{"compound": "InGa6P3Sb4", "space_group": "Cm", "method": "M08-SO", "remark": "doubtful", "computed widest gap near the Fermi level [eV]": 1.409, "computed gap between filled and empty levels [eV]": 1.409}
{"compound": "CaPtPdGa2", "space_group": "P4/nmm", "system": "(100) surface, 6.1 Å film", "method": "DFT-PBEsol", "surface energy [J/m2]": 1.16}
{"compound": "Cr3GaTiSe8", "space_group": "R3m", "system": "neutral Ga interstitial, 26-atom cell", "method": "PBEsol+DMFT", "largest lasting moment of a d shell in the paramagnet [μB]": 3.404, "largest instantaneous moment of a d shell [μB]": 3.604}
{"compound": "B2 MnPd", "space_group": "Pm-3m, no. 221", "method": "GAM", "density of states within about 0.4 eV of the Fermi level [states/eV per atom]": 0.545, "largest spin moment on one atom [μB]": 4.159, "observed": "MnPd (CuAuI type, P4/mmm): ordered moment 4.4 μB (for Mn, 298 K, neutron diffraction)"}
{"compound": "Cu4Zn5", "space_group": "I4/mmm, no. 139", "system": "Cd_Zn defect (next to 6 Cu and 6 Zn), site fraction 1/15", "method": "SOGGA", "density of states within about 0.4 eV of the Fermi level [states/eV per atom]": 0.241}
{"compound": "CaAcOsO6", "space_group": "P312", "system": "S substituting for O, 1 in 18", "method": "hybrid DFT (HSE06)", "net spin moment of the cell [μB]": 3, "largest spin moment on one atom [μB]": 0.942}
{"compound": "Hf6VAs2", "space_group": "P-62m, no. 189", "method": "PET-MAD-S 1.6 (machine-learned potential)", "remark": "without LO-TO splitting", "highest zone-center phonon [cm-1]": 303}
{"compound": "Ni4Cu3Al", "space_group": "Pmm2, no. 25", "system": "Hg_Al defect, site fraction 1/4", "method": "DFT (LDA)", "remark": "doubtful: it includes the strain energy of another functional's geometry", "substitution energy [eV]": 2.22}
{"compound": "Ca4Ir2Rh2AlGa", "space_group": "C2, no. 5", "method": "DFT (r2SCAN)", "density of states within about 0.4 eV of the Fermi level [states/eV per atom]": 0.434, "shear modulus (Hill average) [GPa]": 39.60, "Young's modulus (Hill average) [GPa]": 103.9, "energy of mixing from Ca2IrRhGa and Ca2IrRhAl in the Imm2 structure [meV/atom]": 0.062, "Poisson's ratio (Hill average)": 0.311, "longitudinal speed of sound in a polycrystal [km/s]": 4.575}
{"compound": "ZrCoCuSi2", "space_group": "F222", "method": "MACE-MPA-0 (machine-learned potential)", "volume [Å³/atom]": 13.9}
{"compound": "Al2B4PAs5", "space_group": "Cm, no. 8", "method": "MN12-SX", "computed widest gap near the Fermi level [eV]": 1.244, "computed gap between filled and empty levels [eV]": 1.244}
{"compound": "InSbTe2S", "space_group": "Cm", "method": "r²SCAN+D3(BJ)", "remark": "doubtful: the gap is so narrow that the bands may be inverted", "electron effective mass [m_e]": 0.27}
{"compound": "trivanadium tetrasulfide", "space_group": "C2/m, no. 12", "method": "DFT (LDA)", "remark": "not the ground state; doubtful: it includes the strain energy of another functional's geometry", "formation energy [eV/atom]": -1.28}
{"compound": "MgZrAuAg", "space_group": "F-43m, no. 216", "system": "Hf_Zr defect, site fraction 1/8", "method": "DFT (r2SCAN)", "substitution energy [eV]": 0.25}
{"compound": "Be2Hg5Te7", "space_group": "Cm, no. 8", "system": "neutral V_Te defect (site 1 of 7), 42-atom host supercell", "method": "B1WC", "computed widest gap near the Fermi level [eV]": 0.630, "computed gap between filled and empty levels [eV]": 0.630}
{"compound": "Sc3MnAl3Si2", "space_group": "P31m", "system": "neutral Sc vacancy, 27-atom cell", "method": "hybrid DFT (HSE06)", "remark": "not the ground state; doubtful", "net spin moment of the cell [μB]": 8.176}
{"compound": "YZr3N4", "space_group": "Pm-3m", "system": "Hf substituting for Zr, 1 in 12", "method": "BEEF-vdW", "substitution energy [eV]": 0.02}
{"compound": "BaMgAg2In", "space_group": "I-4m2, no. 119", "method": "DFT-PBEsol", "density of states within about 0.4 eV of the Fermi level [states/eV per atom]": 0.574}
{"compound": "Ga8TaTe7", "space_group": "C2/m, no. 12", "system": "dopants on nearby sites", "method": "DFT (LDA)", "remark": "doubtful: it includes the strain energy of another functional's geometry", "interaction energy of the pair (negative for attraction) [eV]": -3.076}
{"compound": "Hg4S3Se", "space_group": "P3m1, no. 156", "system": "Te_Se defect (site 2 of 2), site fraction 1/6", "method": "DFT (r2SCAN)", "lattice constant a [Å]": 4.245, "lattice constant c [Å]": 27.82, "mean distance from the doped site to its 4 nearest neighbours [Å]": 2.793, "change in volume per atom [%]": 0.817}
{"compound": "MnP-type rhodium monoarsenide", "system": "(100) face, 14.1 Å thick film", "method": "WC", "work function [eV]": 4.98}
{"compound": "ScNi4Au", "space_group": "F-43m, no. 216", "method": "DFT (r2SCAN)", "lattice constant a [Å]": 6.755, "density [g/cm³]": 10.27, "mean distance to the nearest neighbour [Å]": 2.521, "mean distance from Ni to its 6 nearest neighbours [Å]": 2.388, "observed": "a = 6.828 Å (MgSnCu4 type, X-ray powder diffraction)"}
{"compound": "GaAlN2", "space_group": "Pna2_1, no. 33", "system": "(100) face, 8.2 Å thick film", "method": "WC", "remark": "doubtful: it includes the strain energy of another functional's geometry", "surface energy [J/m2]": 2.15}
{"compound": "Pt7Sn3", "space_group": "C2/m, no. 12", "system": "(100) face, 7.6 Å thick film", "method": "N12", "remark": "doubtful: it includes the strain energy of another functional's geometry", "surface energy [J/m2]": 1.08}
{"compound": "LuCuCoP2", "space_group": "I-4m2, no. 119", "method": "DFT-PBEsol", "lowest optical phonon at the zone centre (negative if imaginary) [cm⁻¹]": 128.3}
{"compound": "MgV2Cl6", "space_group": "C2/m, no. 12", "system": "atomically thin sheet, 2L", "method": "MACE-MPA-0+D3(BJ) (machine-learned potential)", "remark": "not the ground state", "cleavage energy [J/m2]": 0.32}
{"compound": "cubic tungstic oxide", "method": "r²SCAN+rVV10", "computed widest gap near the Fermi level [eV]": 0.788, "computed gap between filled and empty levels [eV]": 0.788, "observed": "WO3 (P21/c): band gap 2.8 eV (n-type)"}
{"compound": "Y3GeC", "space_group": "Cmcm, no. 63", "system": "neutral V_Ge defect, 30-atom cell, μi = μi(pure element)", "method": "MACE-MPA-0 (machine-learned potential)", "formation energy [eV]": 2.59}
{"compound": "Ga2TeSe", "system": "sheet", "method": "DFT-PBEsol", "ionization potential [eV]": 5.53}
{"compound": "KRuPb2O6", "space_group": "P2_1/c, no. 14", "system": "(010) face, 9.4 Å thick film", "method": "HSEsol", "computed band gap [eV]": 0.00}
{"compound": "TaMnPt6", "space_group": "P4/mmm, no. 123", "method": "DFT (r2SCAN)", "computed band gap [eV]": 0.00}
{"compound": "K2SnBr4", "space_group": "C2/m", "system": "(001) surface, 15.7 Å film", "method": "mBEEF", "remark": "doubtful: it includes the strain energy of another functional's geometry", "surface energy [J/m2]": 0.15}